Simulation summary

According to r2SCAN-D4//PBE0-D3(BJ), the gas-phase reaction NbHCl4 → NbCl4 + H (remark: not checked against measurements) has a reaction enthalpy for bond cleavage at 298 K of 196.7 kJ mol⁻¹.
According to transition-state theory on r2SCAN+rVV10 with RPBE's prefactor, a single iridium adatom at an A-type step, with its square microfacet, on Co(0001) (remark: this method missed its lab check on barriers) has a Γ_edge per path for hops along the step foot at 25 °C of 370000 s⁻¹, a Γ_edge per path for hops along the step foot at 100 °C of 8.8e+06 s⁻¹, a Γ_edge per path for hops along the step foot at 250 °C of 3.3e+08 s⁻¹ and a Γ_edge per path for hops along the step foot at 400 °C of 2.4e+09 s⁻¹.
According to HSE06 on r2SCAN geometries, an O atom (bonded to 3 In; 3.47 Å from the defect) at interstitial H (charge +1; as a hydroxyl; nearest metals In at 2.4 Å, In at 2.8 Å, In at 2.8 Å, In at 2.9 Å and Ga at 3.0 Å) in amorphous In-Ga-Zn-O (In:Ga:Zn = 4:1:1) (remark: such values missed their lab check; a learned potential made the glass) has a nuclear quadrupole coupling constant C_Q of ¹⁷O of 3.75 MHz.
According to HSE06 on r2SCAN+rVV10 geometries, AlN in the wurtzite structure (biaxially strained (+2%) (0001) film, coherent polarization reversal through the layered hexagonal phase) has a calculated VBM–CBM gap (at the transition state) of 4.9 eV.
At the r2SCAN-D4//rev-vdW-DF2 level, solid Zn(Et)2 (molecular crystal, SG I41md, 2 f.u./primitive cell) (remark: the same calculation in rev-vdW-DF2 missed its lab check on differences between like compounds) shows an E_sub (no ZPE or thermal corrections) of 72.2 kJ mol⁻¹, a ΔH_subl at T = 298 K of 67.8 kJ mol⁻¹ and a D4 vdW part of the vibrationless sublimation energy of 32.4 kJ mol⁻¹.
At the r2SCAN+rVV10 level, Gd-substituted wurtzite AlN (8.33% cation-site substitution) ((0001) growth plane, +1% biaxial strain, one quasi-random Al44Gd4N48 simulation cell, free of domain walls) (remark: not checked against measurements) shows a stiffness tensor element c11 of 340 GPa, a stiffness tensor element c12 of 127 GPa, a stiffness tensor element c13 of 112 GPa, a stiffness tensor element c33 of 312 GPa and a stiffness tensor element c44 of 111 GPa.
According to PBE0-D3(BJ)/SMD//B3LYP-D4, the splitting of the Si–Si bond of the SiGe model cluster SiH(GeH3)2-SiH3 with water as both reactant and solvent (direct pathway with no adduct intermediate, in pure water, 3 extra water molecules treated explicitly) (remark: this method missed its lab check) has a maximum Gibbs energy rise from the reactants or any minimum to a later transition state at 25 °C of 144.0 kJ mol⁻¹ and a log10 k (Eyring, per bond, k in s⁻¹, 25 °C, pure water) of -12.4.
At the rev-vdW-DF2//r2SCAN+rVV10 level, AlMe3 adsorbed on hydroxylated rutile SnO2(110), with 4.7 terminal OH and 4.7 bridging OH per nm² (coverage 0.78 per nm², reacted: split into AlCH3 (on O) and C2H6 (unbound), 2 Al-C bonds opened and 1 C-C bond formed) (remark: not checked against measurements; electrons probably enter the slab's conduction band, so it's sensitive to the cell and method; depends on the slab's thickness; counts from the monomer, though the vapour can be largely dimers; other products may be lower) shows a reaction energy for chemisorption from the gas, with reaction at the surface (negative = exothermic) of -2.64 eV.